Calculated properties

AlScSe3TeZn (No. 1) by hybrid DFT (HSE06) -> theoretical smallest direct gap 2.469 eV
I6SnSr2 (No. 12), (001) in-plane biaxial strain of +3% by r2SCAN+D3(BJ) -> theoretical band gap 2.54 eV
BaCdLa2 (No. 99) by PET-MAD-S 1.6 (machine-learned potential) -> bulk modulus 25 GPa
Au2Ti5V (No. 115) by DFT (LDA) -> formation energy -0.39 eV/atom
In5AlP6 (R3) by DFT (r2SCAN) -> volume 24.8 Å³/atom
GeP (No. 160) by rVV10 -> lowest optical phonon at the zone centre (negative if imaginary) 67.71 cm⁻¹
Al2B4CrMn3 (No. 8) by PET-OMat-S (machine-learned potential) -> transverse speed of sound in a polycrystal 4.991 km/s, elastic Debye temperature 786.9 K
Hg3Mg2Se3Te3Zn (No. 8) by rSCAN (remark: doubtful: it includes the strain energy of another functional's geometry) -> formation energy -0.63 eV/atom